DFT results

Compound, Case, Functional, Remark, ETS relative to the separated reactants [eV], "ΔETS = ETS(with inhibitor) − ETS(without inhibitor), best site on each surface [eV]"
OH-terminated amorphous SiO2 (4.1 OH nm⁻²), "reaction Ru(acac)2(CO)2 → Ru(acac)2(CO)* + CO (Ru(acac)2(CO)2 = bis(acetylacetonato)dicarbonylruthenium) at a full inhibitor layer of (dimethylamino)trimethylsilane (bound by SiMe3(NMe2) + H* → SiC3H9* + C2H7N; 2.8 per nm²), less one molecule per cell,, 1.45 nm² cell", r²SCAN+rVV10, not checked against measurements; an unconfirmed saddle; one patch of a glass that a learned potential made; the slab has a lower form, 1.36, 0.55